Compound & Symmetry & Case & Functional & Result & measured \\
\hline
Na2Mg2SbAs & Pmma, no. 51 & point defect Te_Sb, 1 in 4 & GGA-PBEsol & substitution energy E_sub 0.13 eV & - \\
LuSc3Os8 intermetallic & P3m1, no. 156 & - & GGA-PBEsol & near-Fermi-level density of states (DOS, window half-width ≈ 0.4 eV) 0.898 states/eV per atom; ΔE_mix vs. P63/mmc LuOs2 and P63/mmc ScOs2 1.578 meV atom⁻¹ & - \\
2H-SiC & P63mc, no. 186 & (10-10) facet, 8.0 Å film, hydrogen-capped & PBE+rVV10L & theoretical smallest valence-to-conduction band gap at the same k-point 3.118 eV & bulk SiC (cubic, F-43m): smallest direct gap = 6.0 eV (300 K) \\
Ge3Sn & P3m1 & - & SevenNet-l3i5 (machine-learned potential) & V/N 26.5 Å³ per atom & - \\